First-principles data

| Formula | Symmetry | Case | Functional | Remark | Result |
|---|---|---|---|---|---|
| ruthenium aluminide | No. 221 | interstitial O paired with Mn substituting for Al, CsCl structure, 108-atom host supercell | r2SCAN meta-GGA | not checked against measurements; the lone Mn would take another site where the host is poor in Ru | binding energy of the lowest-energy configuration found (positive = attractive) 0.016 eV |
| ruthenium | No. 194 | interstitial N paired with Mn substituting for Ru, separated by 3.35 Å, 3 host atoms adjacent to both, 6 Ru around N, 96-site supercell | r2SCAN meta-GGA | not checked against measurements; the functionals find different magnetic states | binding energy (positive for attraction) 0.135 eV |
| single V adatom on suspended monolayer 1H (trigonal prismatic) MoS2 with one Mo site occupied by Nb | - | - | rev-vdW-DF2 on r2SCAN+rVV10 geometries | the same calculation in r2SCAN+rVV10 missed its lab check | binding energy at the most stable site, relative to the free atom (positive = bound) 3.83 eV; energy at the top of the pass-through barrier, relative to the atom far from the sheet -0.75 eV; lowest-energy-site energy with respect to an adatom on the pristine monolayer -1.17 eV; transition-state energy of through-layer migration, adatom on the pristine layer as reference 1.91 eV |
| Rh | Fm-3m | C-F pair (interstitial C and F off-centre on a vacant Rh site), 108-site supercell | RPBE on rescaled r2SCAN geometries | not checked against measurements; may include binding to the vacancy beside F | binding energy of the lowest-energy configuration found (positive = attractive) 0.357 eV |
| one Y atom on a free-standing octahedral (1T) HfSe2 monolayer missing one Se atom from the upper face and a nearest Se atom from the lower face | - | - | RPBE on r2SCAN+rVV10 geometries | the same calculation in r2SCAN+rVV10 missed its lab check; the empty opening is metastable | binding energy at the most stable site, relative to the free atom (positive = bound) 3.85 eV; lowest-energy-site energy with respect to an adatom on the pristine monolayer -0.11 eV |
| one Ca atom on free-standing monolayer 1T-TiS2 with one S vacancy in the upper face | - | - | HSE06+rVV10 on r2SCAN+rVV10 geometries | the same calculation in r2SCAN+rVV10 missed its lab check | binding energy at the most stable site, relative to the free atom (positive = bound) 4.36 eV; energy at the top of the pass-through barrier, relative to the atom far from the sheet -1.98 eV; lowest-energy-site energy with respect to an adatom on the pristine monolayer 0.00 eV; transition-state energy of through-layer migration, adatom on the pristine layer as reference 2.38 eV |
| CuAl2 | I4/mcm | Si-C pair (Si on Cu's site and interstitial C), θ phase structure, 96-site supercell, 5.62 Å apart, sharing no host neighbours, C beside 4 Al | r2SCAN meta-GGA | not checked against measurements; the lone Si has another site of nearly the same energy; may not be converged with the k-mesh | binding energy (positive for attraction) 0.000 eV |
| aluminum | No. 225 | Ti_Al–F_Al pair (with F off-center), separated by 4.97 Å, their lattice sites by 3.99 Å, no host atom adjacent to both, 3 Al around F, 108-site supercell | PBEsol on rescaled r2SCAN geometries | the same calculation in r2SCAN missed its lab check on indium's pairs in Cu and Ag; may include binding to the vacancy beside F; the interaction reaches far, so further shells and periodic images may matter; may not be converged with the k-mesh | binding energy (positive for attraction) 0.086 eV |
| one Sr atom on free-standing monolayer 1H-WS2 with a vacancy of one W and all its six S neighbours | - | - | RPBE on r2SCAN+rVV10 geometries | the same calculation in r2SCAN+rVV10 missed its lab check; the empty opening is metastable | binding energy at the most stable site, relative to the free atom (positive = bound) 4.73 eV; energy at the top of the pass-through barrier, relative to the atom far from the sheet -3.78 eV; lowest-energy-site energy with respect to an adatom on the pristine monolayer -4.50 eV; transition-state energy of through-layer migration, adatom on the pristine layer as reference -3.55 eV |
| Cu | Fm-3m | Co-B pair (Co on Cu's site and interstitial B), 108-site supercell, 3.06 Å apart, sharing 3 host neighbours, B beside 6 Cu | RPBE on rescaled r2SCAN geometries | not checked against measurements; the lone B has another site of nearly the same energy | binding energy (positive for attraction) 0.014 eV |
| molybdenum | No. 229 | interstitial H paired with Cl substituting for Mo, 108 atoms in the defect-free supercell | RPBE on rescaled r2SCAN geometries | not checked against measurements | binding energy of the lowest-energy configuration found (positive = attractive) 0.557 eV |
| one Fe atom on free-standing monolayer 1H-MoSe2 with a vacancy of one Mo and all its six Se neighbours | - | - | rev-vdW-DF2 on r2SCAN+rVV10 geometries | the same calculation in r2SCAN+rVV10 missed its lab check; the empty opening is metastable; a lower state that displaces an atom of the sheet isn't counted | binding energy at the most stable site, relative to the free atom (positive = bound) 5.44 eV; lowest-energy-site energy with respect to an adatom on the pristine monolayer -3.59 eV |
| single Ga atom on freestanding monolayer 1H-TaS2 with an O_S substitutional defect in the upper face | - | - | RPBE on rev-vdW-DF2 geometries | the same calculation in r2SCAN+rVV10 missed its lab check | binding energy at the most stable site, relative to the free atom (positive = bound) 2.66 eV; energy at the top of the pass-through barrier, relative to the atom far from the sheet 1.62 eV; lowest-energy-site energy with respect to an adatom on the pristine monolayer 0.02 eV; transition-state energy of through-layer migration, adatom on the pristine layer as reference 4.30 eV |
| 1T-PtS2 monolayer, free-standing, with one top-side S point vacancy and one Sc atom | - | - | HSE06+rVV10 on r2SCAN+rVV10 geometries | the same calculation in r2SCAN+rVV10 missed its lab check; at its deepest site the atom has taken the place of one Pt, which it pushed off; a lower state that displaces an atom of the sheet isn't counted | binding energy at the most stable site, relative to the free atom (positive = bound) 5.96 eV; lowest-energy-site energy with respect to an adatom on the pristine monolayer -1.54 eV |
| single Y adatom on suspended monolayer 1H (trigonal prismatic) MoS2 with one Mo site occupied by Re | - | - | RPBE on r2SCAN+rVV10 geometries | the same calculation in r2SCAN+rVV10 missed its lab check; a lower state that displaces an atom of the sheet isn't counted | binding energy at the most stable site, relative to the free atom (positive = bound) 2.41 eV; lowest-energy-site energy with respect to an adatom on the pristine monolayer -0.61 eV |
| nickel monosilicide | No. 62 | Pt_Ni–N_Ni pair (with N off-center), MnP structure, supercell of 96 lattice sites, interatomic distance 3.27 Å, site-to-site distance 2.69 Å, 1 shared host neighbour(s), N bonded to 3 Si and 1 Ni | r2SCAN meta-GGA | not checked against measurements; may include binding to the vacancy beside N | binding energy (positive for attraction) -0.111 eV |
| one Sc atom on a free-standing 1H-WS2 sheet with a WS3 vacancy complex cut from the top side, three S neighbours of the missing W being absent | - | - | rev-vdW-DF2 on r2SCAN+rVV10 geometries | the same calculation in r2SCAN+rVV10 missed its lab check | binding energy at the most stable site, relative to the free atom (positive = bound) 6.35 eV; energy at the top of the pass-through barrier, relative to the atom far from the sheet -5.94 eV; lowest-energy-site energy with respect to an adatom on the pristine monolayer -4.54 eV; transition-state energy of through-layer migration, adatom on the pristine layer as reference -4.13 eV |
| cobalt | No. 225 | interstitial O paired with Mn substituting for Co, separated by 1.94 Å, 4 host atoms adjacent to both, 5 Co around O, 108-site supercell | RPBE on rescaled r2SCAN geometries | not checked against measurements; the functionals find different magnetic states | binding energy (positive for attraction) 0.221 eV |
| single Ga atom on freestanding pristine monolayer 1T-SnS2 | - | - | RPBE on r2SCAN+rVV10 geometries | the same calculation in r2SCAN+rVV10 missed its lab check; a lower state that displaces an atom of the sheet isn't counted | binding energy at the most stable site, relative to the free atom (positive = bound) 1.85 eV |
| single P atom on free-standing 1H-WSe2 (monolayer), two Se vacancies, one per face, at the shortest possible distance | - | - | r2SCAN+rVV10 | barely checked against measurements | binding energy at the most stable site (relative to the free atom, positive if bound) 4.62 eV; relative stability vs an adatom on the pristine sheet at the deepest site (negative = more stable) -4.24 eV |
| niobium | No. 229 | interstitial H paired with interstitial N, 108 atoms in the defect-free supercell | RPBE on rescaled r2SCAN geometries | not checked against measurements; the interaction reaches far, so further shells and periodic images may matter | binding energy of the lowest-energy configuration found (positive = attractive) 0.074 eV |
| one O atom on free-standing graphene with a trivacancy | - | - | rev-vdW-DF2 on r2SCAN+rVV10 geometries | barely checked against measurements | binding energy at the most stable site (relative to the free atom, positive if bound) 7.45 eV; adsorption energy vs ½ O2 at the lowest-energy site -4.38 eV; relative stability vs an adatom on the pristine sheet at the deepest site (negative = more stable) -5.27 eV |
| isolated Na atom on free-standing monolayer 1H-MoS2 stretched biaxially by 6%, with two closest-spaced S vacancies on opposite faces | - | - | HSE06+rVV10 on r2SCAN+rVV10 geometries | the same calculation in r2SCAN+rVV10 missed its lab check | binding energy at the most stable site, relative to the free atom (positive = bound) 3.21 eV; lowest-energy-site energy with respect to an adatom on the pristine monolayer -0.65 eV |
| one F atom on free-standing graphene with a divacancy whose 4 rim atoms are replaced by N | - | - | r2SCAN+rVV10 | barely checked against measurements | binding energy at the most stable site (relative to the free atom, positive if bound) 1.71 eV; adsorption energy vs ½ F2 at the lowest-energy site -0.87 eV; relative stability vs an adatom on the pristine sheet at the deepest site (negative = more stable) -0.20 eV |